Computed values

Interstitial phosphorus (P(i)) in GaP (gallium monophosphide) (Cs-symmetric defect, net charge +1) was studied in DFT-r2SCAN (remark: further local modes may be missing), where its mean distance from P to 2 P neighbours (for the defect's P, 64-site cell, one k-point) equals 2.193 Å and its net spin moment equals 0 μB.